DFT results

DD-PBE0 gives H_O (one H on an O site) in amorphous Ga-Sn-Zn oxide with Ga:Sn:Zn = 1:2:4 (n-type limit (EF at the CBM), references ½O2 and ½H2) (remark: a learned potential made the glass; not checked against measurements; some of its traps are shallow in r2SCAN, and may ionise in a larger cell; at some sites another trap is over 1 eV lower) a site-to-site standard deviation of the formation energy in charge state -1 of 0.40 eV.
HSE06 hybrid DFT predicts that Cl-doped amorphous In-Zn-O (one Cl_O, In:Zn = 1:5) (n-type limit (EF at the CBM), references ½Cl2 and ½O2) (remark: a learned potential made the glass; not checked against measurements; the sites that gave a value needn't be typical; some sites trap no further electrons; some of its traps are shallow in r2SCAN, and may ionise in a larger cell) has a site-to-site standard deviation of the formation energy in charge state -1 of 1.12 eV.
HISS gives oxygen vacancy in amorphous In–Sn–O (In:Sn = 1:1) (EF = E_CBM, μ = ½E(O2)) (remark: a learned potential made the glass; not checked against measurements; some of its traps are shallow in r2SCAN, and may ionise in a larger cell) a site-to-site standard deviation of the formation energy in charge state 0 of 0.59 eV.
HSE06 (relaxed in HSE06) gives an O vacancy in amorphous In-Mg-Zn oxide (In:Mg:Zn = 3:1:2) (Fermi level at the conduction band minimum, against ½O2) (remark: a learned potential made the glass; not checked against measurements) a site-to-site standard deviation of the formation energy in charge state +2 of 0.73 eV.
DD-PBE0 gives interstitial fluorine in amorphous indium gallium zinc oxide (In:Ga:Zn = 2:3:1) (EF = E_CBM, μ = ½E(F2)) (remark: a learned potential made the glass; not checked against measurements) a site-to-site standard deviation of the formation energy in charge state -1 of 0.28 eV.
HSE06 (relaxed in HSE06) gives chlorine substituting for oxygen in amorphous indium gallium zinc oxide (In:Ga:Zn = 4:2:3) (n-type limit (EF at the CBM), references ½Cl2 and ½O2) (remark: a learned potential made the glass; not checked against measurements; some of its traps are shallow in r2SCAN, and may ionise in a larger cell) a site-to-site standard deviation of the formation energy in charge state -1 of 0.78 eV.
r2SCAN meta-GGA gives oxygen vacancy in amorphous In–Sn–Zn–O (In:Sn:Zn = 3:1:2) (EF = E_CBM, μ = ½E(O2)) (remark: a learned potential made the glass; not checked against measurements) a site-to-site standard deviation of the formation energy in charge state +2 of 0.49 eV.